Computed values

[PET-OMat-S (machine-learned potential)] ScCrMo₄ (C2/m, #12): bulk modulus = 183 GPa